Calculated properties

With HSE06, we obtain for Cs$_2$N$_3$Br in P4/mbm (remark: doubtful) a harmonic average of the effective mass of holes over crystal directions of 3.881 mₑ.
With HSE06, we obtain for CsKTeSe in P3m1 (under uniaxial strain of +2.4% in the [11$\bar{2}$0] direction, other dimensions fixed) a calculated band-gap energy of 1.55 eV.
Calculations on Zn$_2$Ge in Fm$\bar{3}$m with MACE-MPA-0 (machine-learned potential) (remark: without LO-TO splitting) yield a top zone-centre optical mode of 157 cm^-1.
Calculations on NbCo$_6$Ti$_5$ in Cmmm with r2SCAN yield an average volume per atom of 13.5 Å³ per atom.
Calculations on EuCu in P6$_3$/mmc with HSE06 yield a magnetic moment of 3.62 μ_B/atom.
Calculations on HfFeAl$_5$ in P4/mmm (at 10 GPa) with SCAN yield a mean density of states in a window of roughly ±0.2 eV centred on E$_F$ of 0.358 states/eV per atom.
Calculations on C$_8$H$_{18}$N$_2$O$_4$ in C2/m with HSE06+D3(BJ) yield a calculated band-gap energy of 6.92 eV.
With r2SCAN, we obtain for FeIr$_2$Ga$_3$ in P4/mmm (in the FeCo$_2$Ga$_3$ lattice) (remark: doubtful: it relaxed to a cell whose proportions differ from the given one's by over 8%) an incompressibility of 335 GPa.
Calculations on Sr$_2$Ti$_3$O$_8$ in C2/m with HSE06+BSE yield a ground-state direct-exciton binding energy of 0.846 eV, an optical gap (lowest bright exciton) of 3.770 eV, a lowest photon energy hν with α ≥ 10 μm⁻¹ of 3.784 eV, a power reflection coefficient at 589 nm of 14.87 % and an optical constant n at 589 nm of 2.255.
With PBEsol+D3, we obtain for Mg$_4$S$_2$I$_3$Br in Cm an average volume per atom of 24.9 Å³ per atom.
Calculations on NiAuPd$_3$Al in P$\bar{6}$m2 (in the NiAuPd$_3$In lattice) with HSE06 yield a mean density of states in a window of roughly ±0.2 eV centred on E$_F$ of 0.276 states/eV per atom.
Calculations on YAgO2 in P63/mmc with r2SCAN-L yield an average volume per atom of 16.5 Å³ per atom.
With PET-OMat-S (machine-learned potential), we obtain for Sc$_4$Ag$_2$MgAl in R$\bar{3}$m an average volume per atom of 20.9 Å³ per atom.
With SevenNet-0+D3(BJ) (machine-learned potential), we obtain for Ca2CdO3 in P-3m1 a polycrystalline shear modulus in the Voigt-Reuss-Hill approximation of 58.00 GPa, a Young's modulus (Voigt–Reuss–Hill average) of 149.4 GPa, a C$_{11}$ of 203.0 GPa, a C$_{12}$ of 80.59 GPa, a C$_{13}$ of 75.33 GPa and a C$_{33}$ of 188.7 GPa.
Calculations on LaTlSeTe in P-6m2 with HSE06 yield a calculated direct band gap of 2.691 eV, a polycrystalline shear modulus in the Voigt-Reuss-Hill approximation of 16.78 GPa, a Young's modulus (Voigt–Reuss–Hill average) of 42.97 GPa, a C$_{11}$ of 56.44 GPa, a C$_{12}$ of 22.26 GPa and a C$_{13}$ of 21.07 GPa.
With PBEsol, we obtain for Ga$_5$B$_2$P$_4$Sb$_3$ in R3m an average volume per atom of 20.6 Å³ per atom.